crystal  functional  transition-state Al–Br bond length for the bond being broken [Å]  ν‡ (magnitude of the imaginary frequency, fixed slab) [cm-1]  net Bader charge on the adsorbate in the activated complex [e]  ΔZPE‡ (forward) [eV]
loss of one Br ligand from Al(N(CH3)2)Br2* to form Al(N(CH3)2)Br* and Br* on Al3Ti(110) with Al termination  rev-vdW-DF2  3.27  37  -1.31  -0.01